{"formula": "Au4In3Sb (gold indium antimonide)", "sg": "Cm", "xc": "RPA@r²SCAN", "remark": "doubtful: it includes the strain energy of another functional's geometry", "ΔH_mix relative to AuSb (P21/m) and AuIn (P21/m) [meV per atom]": 10.25}